Calculated properties

At the PBE level, Tl₂HfBr₆ (thallium hafnium bromide) [#14] (non-spin-polarized) shows a mean atomic volume of 37 Å^3/atom.
At the r²SCAN+rVV10 level, OsO2F [C2] shows a mean atomic volume of 12 Å^3/atom.
At the r²SCAN+rVV10 level, BaP₂ [#15] shows a formation energy ΔEcp relative to the most competing phases of 24 meV atom⁻¹.
At the r²SCAN level, KCdCl₃ (potassium cadmium trichloride) [#62] shows a mean atomic volume of 26 Å^3/atom.
According to PBE, Tl4HfS4 [Cc] has a D_calc of 6.36 g/cm³, a formation energy ΔEcp relative to the most competing phases of 36 meV atom⁻¹ and an E_coh per atom of 3.73 eV atom⁻¹.
At the r²SCAN level, CuCrSe₂ (copper chromium diselenide) [#156] shows a formation energy of -0.5 eV atom⁻¹.
According to r²SCAN, LuNiBi [P63mc] has a magnetic moment of 0.0 μB/atom.
According to r²SCAN+U, rhombohedral calcium uranate has a calculated VBM–CBM gap of 2.7 eV.
At the r²SCAN level, Ti3Pt4Ge4 [P-43m] shows a mean atomic volume of 19 Å^3/atom.
According to PBE, orthorhombic perovskite sodium manganese trifluoride has a D_calc of 3.40 g/cm³, a formation energy ΔEcp relative to the most competing phases of -12 meV atom⁻¹ and an E_coh per atom of 4.20 eV atom⁻¹. When NaMnF3 (Pnma) is measured, the density is 3.492 g/cm³ (X-ray density).
At the r²SCAN+rVV10 level, Ba2Bi2O2Te3 [C2/m] shows a magnetic moment of 0.0 μB/atom.
At the r²SCAN+rVV10 level, MnCuP [P42/mmc] shows a maximum magnetic moment on an individual atom of 3.55 Bohr magnetons, a magnetisation μ0M of 0.00 T and an energy of the lowest non-ferromagnetic order relative to the ferromagnetic state of -264 meV per magnetic atom.